Relaxed structures from a DFT study of the aqueous equilibrium [Ru(CH3N5)2(OH)2(H2O)2]⁺ ⇌ [Ru(CH2N5)(CH3N5)(OH)2(H2O)2] + H⁺; ligand, in any protonation state: 5-aminotetrazolate

They can include metastable forms and fragments. Learned potentials proposed many of the starting structures.

A dissolved species (2 C, 11 H, 10 N, 4 O and 1 Ru atoms, doublet), relaxed in B3LYP-D4 in a continuum of water:
28
pbc="F F F"
Ru -0.114 0.051 0.137
N 2.38 -1.471 -4.327
C 1.984 -1.474 -3.011
N 1.108 -0.609 -2.483
N 1.088 -0.941 -1.181
N 1.887 -1.938 -0.931
N 2.479 -2.304 -2.073
H 1.713 -1.061 -4.977
H 2.765 -2.352 -4.658
N -1.254 -0.115 3.47
C -1.721 0.866 2.703
N -1.391 1.106 1.42
N -2.105 2.183 1.018
N -2.842 2.617 1.965
N -2.625 1.814 3.032
H -1.529 -0.187 4.444
H -0.527 -0.718 3.058
O -1.637 -1.055 -0.369
O 0.486 -1.087 1.625
O 1.469 1.452 0.577
O -0.51 1.367 -1.522
H -3.104 1.967 3.92
H -1.366 -1.715 -1.026
H 1.097 -1.76 1.285
H 1.449 1.834 1.47
H 2.371 1.111 0.455
H -1.446 1.519 -1.733
H -0.105 0.898 -2.289

A dissolved species (2 C, 11 H, 10 N, 4 O and 1 Ru atoms, doublet), relaxed in B3LYP-D4 in a continuum of water:
28
pbc="F F F"
Ru -0.21 -0.746 0.05
N -0.964 1.376 -2.706
C -1.785 1.392 -1.602
N -1.569 0.663 -0.493
N -2.598 0.931 0.341
N -3.398 1.763 -0.25
N -2.925 2.08 -1.47
H 0.026 1.457 -2.448
H -1.231 2.062 -3.409
N 2.659 -0.275 1.828
C 2.44 0.583 0.762
N 1.326 0.557 0.001
N 1.499 1.497 -0.949
N 2.664 2.034 -0.78
N 3.284 1.496 0.291
H 3.58 -0.143 2.246
H 1.937 -0.211 2.548
O 1.133 -2.316 0.696
O 0.136 -1.382 -1.736
O -0.637 -0.136 2.054
O -1.838 -2.104 0.238
H 1.914 -1.896 1.133
H 1.485 -2.808 -0.066
H -0.337 -0.862 -2.407
H -0.643 -0.827 2.737
H -1.521 0.284 2.059
H -1.728 -2.786 0.922
H -2.7 -1.684 0.409

A dissolved species (2 C, 11 H, 10 N, 4 O and 1 Ru atoms, doublet), relaxed in B3LYP-D4 in a continuum of water:
28
pbc="F F F"
Ru 0.925 0.012 -1.004
N -2.281 1.287 -0.469
C -2.185 -0.015 -0.702
N -1.041 -0.693 -0.92
N -1.372 -1.988 -1.125
N -2.634 -2.151 -1.041
N -3.171 -0.935 -0.776
H -1.385 1.819 -0.489
H -3.186 1.726 -0.338
N 0.524 1.483 2.136
C 0.874 0.204 2.114
N 1.072 -0.537 1.007
N 1.421 -1.78 1.409
N 1.446 -1.853 2.682
N 1.106 -0.629 3.153
H 0.43 1.942 1.205
H 0.423 1.979 3.015
O 0.69 0.41 -2.935
O 1.562 -2.013 -1.527
O 0.337 1.946 -0.519
O 2.828 0.578 -0.985
H -4.178 -0.813 -0.668
H 1.059 -0.441 4.154
H 0.396 1.328 -3.045
H 1.864 -2.448 -0.707
H 0.771 -2.52 -1.783
H 0.82 2.578 -1.072
H 2.885 1.523 -0.77

A dissolved species (2 C, 11 H, 10 N, 4 O and 1 Ru atoms, doublet), relaxed in B3LYP-D4 in a continuum of water:
28
pbc="F F F"
Ru 0.636 -0.86 -0.32
N -0.021 1.496 4.384
C -0.289 0.706 3.292
N 0.563 0.504 2.278
N -0.143 -0.26 1.429
N -1.335 -0.512 1.885
N -1.465 0.088 3.074
H 0.965 1.612 4.602
H -0.591 1.3 5.203
N -1.558 -0.407 -2.979
C -1.154 0.697 -2.345
N -0.312 0.745 -1.296
N -0.168 2.046 -0.952
N -0.846 2.792 -1.735
N -1.474 1.979 -2.614
H -1.464 -1.266 -2.415
H -2.326 -0.333 -3.64
O -0.891 -2.009 -0.789
O 1.686 -2.301 0.518
O 1.558 -1.489 -2.188
O 2.24 0.506 0.138
H -2.093 2.35 -3.335
H -1.577 -1.93 -0.107
H 1.669 -2.234 1.485
H 0.945 -1.969 -2.77
H 2.287 -2.112 -2.022
H 3.119 0.092 0.15
H 2.04 0.771 1.068

A dissolved species with 12 outer waters (2 C, 35 H, 10 N, 16 O and 1 Ru atoms, doublet), relaxed in B3LYP-D4 in a continuum of water:
64
pbc="F F F"
Ru -1.251 -0.445 0.45
N -1.233 1.999 -2.103
C -2.251 2.021 -1.179
N -2.372 1.158 -0.154
N -3.51 1.503 0.488
N -4.057 2.498 -0.132
N -3.298 2.855 -1.179
H -0.308 1.962 -1.656
H -1.297 2.758 -2.779
N 1.099 -0.235 2.915
C 1.23 0.642 1.866
N 0.347 0.741 0.85
N 0.834 1.674 0.013
N 1.958 2.093 0.486
N 2.243 1.48 1.649
H 1.822 -0.134 3.626
H 0.16 -0.249 3.318
O -0.124 -2.153 1.162
O -0.628 -0.819 -1.361
O -1.876 -0.104 2.44
O -2.9 -1.72 0.129
H 0.486 -1.863 1.873
H 0.455 -2.631 0.484
H -0.918 -0.134 -1.99
H -2.396 -0.849 2.875
H -2.434 0.688 2.516
H -2.757 -2.593 0.57
H -3.757 -1.378 0.514
O 3.571 0.979 -2.812
H 3.175 1.36 -3.61
H 3.767 1.758 -2.227
O -0.689 -3.318 -2.467
H -0.782 -2.414 -2.076
H -0.034 -3.182 -3.187
O 2.048 -1.118 -1.901
H 2.545 -0.304 -2.155
H 1.125 -0.853 -1.673
O -3.366 -2.018 3.432
H -3.028 -2.82 2.967
H -3.317 -2.209 4.381
O -3.899 4.958 -2.894
H -3.535 5.751 -2.475
H -3.678 4.218 -2.266
O 6.193 2.631 0.545
H 5.713 2.358 1.368
H 6.7 1.849 0.28
O 1.513 -2.671 -4.111
H 1.335 -2.086 -4.862
H 1.773 -2.066 -3.371
O 1.337 -3.471 -0.568
H 0.629 -3.624 -1.238
H 1.865 -2.75 -0.969
O 4.016 3.082 -1.135
H 3.268 2.852 -0.53
H 4.824 2.929 -0.589
O -2.22 -3.806 1.725
H -1.31 -3.44 1.645
H -2.157 -4.762 1.582
O -4.995 -0.699 1.446
H -4.644 -1.042 2.291
H -4.574 0.184 1.327
O 4.724 2 2.774
H 3.818 1.777 2.426
H 5.023 1.2 3.233

A dissolved species with 12 outer waters (2 C, 35 H, 10 N, 16 O and 1 Ru atoms, doublet), relaxed in B3LYP-D4 in a continuum of water:
64
pbc="F F F"
Ru 0.198 0.14 -0.68
N 2.373 -1.961 -5.081
C 2.091 -1.777 -3.755
N 1.196 -0.897 -3.281
N 1.307 -1.014 -1.952
N 2.198 -1.903 -1.625
N 2.72 -2.409 -2.746
H 1.638 -1.686 -5.728
H 2.814 -2.846 -5.316
N -1.209 0.055 2.566
C -1.387 1.162 1.82
N -0.936 1.364 0.571
N -1.371 2.58 0.184
N -2.069 3.118 1.114
N -2.095 2.255 2.15
H -1.355 0.139 3.569
H -0.441 -0.549 2.241
O -1.413 -0.975 -1.009
O 0.757 -0.937 0.891
O 1.754 1.506 -0.466
O -0.325 1.284 -2.407
H -2.654 2.452 3.026
H -1.224 -1.701 -1.624
H 1.161 -1.766 0.59
H 1.844 1.937 0.428
H 2.666 1.259 -0.789
H -1.32 1.296 -2.505
H 0.023 0.76 -3.16
O 4.766 -4.249 -2.572
H 4.003 -3.612 -2.663
H 4.357 -5.126 -2.523
O 4.16 -1.34 0.351
H 3.395 -1.648 -0.188
H 3.764 -0.978 1.175
O -5.564 0.884 3.596
H -6.481 1.182 3.686
H -5.448 0.68 2.628
O -5.207 0.27 0.988
H -4.46 -0.375 0.911
H -4.952 1.04 0.435
O 1.96 2.462 2.014
H 2.677 3.1 2.147
H 2.307 1.6 2.353
O -3.156 -1.556 0.93
H -2.666 -1.236 1.708
H -2.525 -1.37 0.18
O 2.711 -0.117 2.453
H 2.634 -0.55 3.317
H 1.914 -0.419 1.922
O 4.214 0.87 -1.275
H 4.2 0.526 -2.182
H 4.34 0.072 -0.703
O -3.628 2.609 4.35
H -4.4 2.029 4.11
H -3.993 3.503 4.438
O -4.487 2.455 -0.622
H -3.942 3.085 -0.121
H -5.216 2.977 -0.991
O -2.95 0.838 -2.358
H -3.471 1.412 -1.757
H -2.597 0.105 -1.796
O 5.92 -3.487 -0.126
H 5.532 -3.789 -0.979
H 5.346 -2.736 0.14
